Calculations on the (001) surface of tetragonal scheelite BiVO4 (space group I41/a) (11.6 Å film) with optB86b-vdW (remark: doubtful: it includes the strain energy of another functional's geometry) yield a specific surface energy of 0.6 J/m^2.
Calculations on the (010) face of In2GaAl3P3As3 (space group Cm, No. 8) (12.1 Å film) with PBEsol+D3(BJ) (remark: doubtful: it includes the strain energy of another functional's geometry) yield a specific surface energy of 1.0 J/m^2.
With r2SCAN meta-GGA, we obtain for the (100) face of AgCuAl2 (space group Imm2, No. 44) (7.3 Å film) (remark: doubtful: it includes the strain energy of another functional's geometry) a specific surface energy of 1.0 J/m^2.
Measurements on Al (fcc, Fm-3m) find a mean surface energy of 1.14 J/m². With DFT (PBE), we obtain for the (111) face of Al (aluminium) (space group Fm-3m, No. 225) (11.7 Å film) a specific surface energy of 0.9 J/m^2.
With DFT (PBEsol), we obtain for the (11-20) face of anti-CdCl2-type dicesium oxide (8.3 Å film) a specific surface energy of 0.2 J/m^2.
With DFT (PBE), we obtain for the (11-20) face of AlCu (space group R-3m, No. 166) (5.6 Å film) a specific surface energy of 1.1 J/m^2.
With DFT (PBE), we obtain for the (100) face of PbSiO4 (space group Pmn21, No. 31) (9.0 Å film) (remark: doubtful: it includes the strain energy of another functional's geometry) a specific surface energy of -0.3 J/m^2.
Calculations on the (110) face of W4Mo3 (space group I4/mmm, No. 139) (4.4 Å film) with r2SCAN meta-GGA yield a specific surface energy of 3.2 J/m^2.
Calculations on the (001) face of LaIrSi-type BaPtAs (13.4 Å film) with DFT (PBEsol) yield a specific surface energy of 0.8 J/m^2.
With r2SCAN meta-GGA, we obtain for the (11-20) face of CoPdNi (space group P3m1, No. 156) (5.2 Å film) (remark: doubtful: it includes the strain energy of another functional's geometry) a specific surface energy of 1.9 J/m^2.
Calculations on the (010) face of BiSI (bismuth thioiodide) (space group Pnma, No. 62) (6.2 Å film) with DFT (PBE) yield a specific surface energy of 0.3 J/m^2.
With DFT-LDA, we obtain for the (11-20) face of delta-AuSn (space group P63/mmc, No. 194) (6.5 Å film) a specific surface energy of 0.9 J/m^2.
Calculations on the (11-20) face of ordered In0.2Ga0.6Al0.2P (space group R3m, No. 160) (3.9 Å film) with DFT (PBEsol) yield a specific surface energy of 0.7 J/m^2.
With DFT (PBEsol), we obtain for the (001) face of TaB (tantalum monoboride) (space group Fm-3m, No. 225) (9.2 Å film) (remark: doubtful: it includes the strain energy of another functional's geometry) a specific surface energy of 2.4 J/m^2.
Calculations on the (100) face of GeTiO4 (space group P-421m, No. 113) (9.1 Å film) with rigid-ion Morse (force field) yield a specific surface energy of 1.9 J/m^2.
With DFT-LDA, we obtain for the (11-20) face of ordered Ga0.5Al0.5N (space group P3m1, No. 156) (6.3 Å film) (remark: doubtful: it includes the strain energy of another functional's geometry) a specific surface energy of 2.3 J/m^2.